Computed values

DFT-PBEsol gives tetragonal Nb₄Mn (I4/m) (under biaxial strain of +1% in the (001) plane) a lowest optical phonon frequency at Γ (imaginary shown as negative) of 154.2 cm⁻¹.
PET-OMAD-S (machine-learned potential) predicts that tetragonal Zr₅MoSi₄ (P4/m) has a lowest optical phonon frequency at Γ (imaginary shown as negative) of 109.8 cm⁻¹.
PET-OMat-S (machine-learned potential) gives tetragonal ScZr₃ (P4/mmm) (using the YZr₃ cell parameters) a lowest optical phonon frequency at Γ (imaginary shown as negative) of 74.69 cm⁻¹.
DFT-r2SCAN gives monoclinic Sr₂HfZrP₄ (P2/m) a lowest optical phonon frequency at Γ (imaginary shown as negative) of 79.12 cm⁻¹.
rVV10 predicts that tetragonal Pd₂PtSn (P4/mmm) (under biaxial strain of -4.5% in the (001) plane, other dimensions fixed) has a lowest optical phonon frequency at Γ (imaginary shown as negative) of 107.3 cm⁻¹.
DFT-r2SCAN predicts that tetragonal Ta₄FeCo (I422) ([110]–[001] shear strain: +1.5%) has a lowest optical phonon frequency at Γ (imaginary shown as negative) of 86.77 cm⁻¹.
PET-OMat-S (machine-learned potential) predicts that Ti2AuAg3 (P4mm) has a lowest optical phonon frequency at Γ (imaginary shown as negative) of 76.29 cm⁻¹.
HISS gives tetragonal Nb₂RuNi (P4/mmm) a lowest optical phonon frequency at Γ (imaginary shown as negative) of 131.0 cm⁻¹.